First-principles data

## F4La2S2Sr [I4/mmm]
SevenNet-0+D3(BJ) (machine-learned potential) results
lowest optical phonon at the zone centre (negative if imaginary): 66.12 cm⁻¹

## Cu3Au-type PbPt3
vdW-DF2 results
lowest optical phonon at the zone centre (negative if imaginary): 52.36 cm⁻¹